Simulation summary

Cu3GaTe4 in Pmn21, (100) surface by r2SCAN+rVV10 => surface formation energy 0.5 J/m^2
NaNi4P2 in P42/mnm by r2SCAN => average volume per atom 12 Å³ per atom